## NiInC [Pm, #6]
DFT (r2SCAN) results
magnetization M: 0.00 μB/atom